Task: estimate the hybrid DFT (HSE06) result for V_O defect in the interface region of a-SiO2 on a-InGaZnO4, interface model 2 (2.9 Å into the amorphous SiO2 from interface 1, at a site bonded to 2 Si) (remark: one site in one model; the defect moves or rebonds away from this site; this method missed its lab check).
Answer: isotropic In-115 hyperfine coupling of the atom with the most spin (charge state +1) 7836.2 MHz

Q: What does CCSD(T)//ωB97X-D3(BJ) give for the gas-phase dissociation MnH(CO)2 → MnH(CO) + CO (remark: not checked against measurements; a ground state's spin is unsure; spin-contaminated)?
A: The bond dissociation energy at 0 K is 0.65 eV.